PtTe (R-3m), neutral tellurium-on-platinum antisite, under +1% of biaxial strain in the (0001) plane, 28-atom cell, Te-rich
functional: GGA-PBEsol
remark: doubtful
formation enthalpy: 0.25 eV

In4P2AsSb (Amm2), neutral As-on-In antisite (next to 2 P and 2 Sb), 32-atom cell, from the pure elements
functional: r2SCAN+D4
remark: doubtful: it includes the strain energy of another functional's geometry
formation enthalpy: 1.74 eV

AlB3P2Sb2 (Cmm2), neutral phosphorus vacancy, 32-atom cell, from the pure elements
functional: GGA-PBEsol
formation enthalpy: 0.45 eV

SnSi4 (Cm), neutral tin vacancy (site 1 of 2), 30-atom cell, Si-rich
functional: GGA-PBE
remark: doubtful: it includes the strain energy of another functional's geometry
formation enthalpy: 2.32 eV

Heusler Co2FeSi, neutral silicon-on-iron antisite, 32-atom cell, from the pure elements
functional: GGA-PBE
formation enthalpy: -0.32 eV

In2SeS (P-6m2), neutral indium vacancy (next to 1 In and 3 S), 32-atom cell, from the pure elements
functional: PBE+D3(BJ)
formation enthalpy: 2.92 eV

ditantalum pentoxide (Cmmm), neutral oxygen vacancy (site 1 of 3), 28-atom cell, Ta-rich
functional: GGA-PBEsol
formation enthalpy: 1.91 eV

Ge3Si3N8 (R3), neutral N vacancy (next to 1 Ge and 2 Si), 28-atom cell, from the pure elements
functional: PET-OMat-S+D3(BJ) (machine-learned potential)
formation enthalpy: 3.87 eV

Sn3GeO8 (Pmmm), neutral oxygen vacancy (site 1 of 4), 24-atom cell, from the pure elements
functional: GGA-PBEsol
formation enthalpy: 3.87 eV

bismuth ruthenium oxide (I41/amd), neutral hydrogen interstitial, 44-atom cell, from the pure elements
functional: GGA-PBE
remark: doubtful: it includes the strain energy of another functional's geometry
formation enthalpy: 0.59 eV

CaZn5O6 (P3m1), neutral O vacancy (site 2 of 6), 36-atom cell, from the pure elements
functional: GGA-PBEsol
formation enthalpy: 3.95 eV

HfZrTiN3 (Imm2), neutral titanium-on-hafnium antisite, 30-atom cell, from the pure elements
functional: r2SCAN meta-GGA
remark: doubtful: it includes the strain energy of another functional's geometry
formation enthalpy: 0.12 eV

Mo2S3Se (P-6m2), neutral sulfur vacancy (site 1 of 3), 36-atom cell, from the pure elements
functional: DFT-LDA
remark: doubtful: it includes the strain energy of another functional's geometry
formation enthalpy: 3.62 eV

cubic YSn3, neutral yttrium-on-tin antisite, 32-atom cell, Y-rich
functional: r2SCAN meta-GGA
remark: doubtful
formation enthalpy: -1.47 eV

ScAl2N3 (Immm), neutral hydrogen interstitial, 30-atom cell, from the pure elements
functional: DFT-LDA
remark: doubtful: it includes the strain energy of another functional's geometry
formation enthalpy: 1.97 eV

CdInAlO4 (Cm), neutral aluminum-on-indium antisite, under -1.6% of biaxial strain in the (11-20) plane (on the ordered crystal's own axes), 28-atom cell, from the pure elements
functional: PBEsol+D3(BJ)
remark: doubtful: it includes the strain energy of another functional's geometry
formation enthalpy: -2.85 eV